| Crystal | Symmetry | expt. | Theory | Result |
|---|---|---|---|---|
| low-pressure magnesium boron nitride | - | density 2.39 g/cm³ (hexagonal, Mg3BN3(I), low-pressure phase) | r²SCAN | crystallographic density D<sub>x</sub> 2.41 g/cc; E<sub>hull</sub> (compound itself excluded from the hull) 16 meV atom⁻¹; cohesive energy per atom 4.71 eV atom⁻¹ |
| NpPd7 | Fm-3m | - | r²SCAN | crystallographic density D<sub>x</sub> 12.64 g/cc; E<sub>hull</sub> (compound itself excluded from the hull) 15 meV atom⁻¹; cohesive energy per atom 4.54 eV atom⁻¹; Fermi-level density of states 0.31 per eV per atom |
| cubic AlIrMg<sub>2</sub> | F-43m | - | r²SCAN | crystallographic density D<sub>x</sub> 7.12 g/cc; E<sub>hull</sub> (compound itself excluded from the hull) 126 meV atom⁻¹; cohesive energy per atom 3.97 eV atom⁻¹; Fermi-level density of states 0.39 per eV per atom |
| SrHf3N4 | P63/mmc | - | r²SCAN | crystallographic density D<sub>x</sub> 11.02 g/cc; E<sub>hull</sub> (compound itself excluded from the hull) 14 meV atom⁻¹; cohesive energy per atom 6.76 eV atom⁻¹; Fermi-level density of states 0.20 per eV per atom |
| tetragonal ThOS (thorium oxysulfide) | P4/nmm | density 8.78 g/cm³ (tetragonal) | r²SCAN | crystallographic density D<sub>x</sub> 8.68 g/cc; E<sub>hull</sub> (compound itself excluded from the hull) -103 meV atom⁻¹; cohesive energy per atom 7.25 eV atom⁻¹ |
| tetragonal PbIn<sub>2</sub>Te | I-42d | - | HSE06+D3 | crystallographic density D<sub>x</sub> 6.50 g/cc; E<sub>hull</sub> (compound itself excluded from the hull) 197 meV atom⁻¹ |
| orthorhombic MgB<sub>2</sub>O<sub>4</sub> (magnesium metaborate) | Pbcn | - | r²SCAN | crystallographic density D<sub>x</sub> 2.69 g/cc; E<sub>hull</sub> (compound itself excluded from the hull) 67 meV atom⁻¹; cohesive energy per atom 6.30 eV atom⁻¹ |
| rhombohedral GaFe<sub>4</sub>V<sub>3</sub> | R-3m | - | OFR2 | crystallographic density D<sub>x</sub> 8.07 g/cc; Fermi-level density of states 0.92 per eV per atom |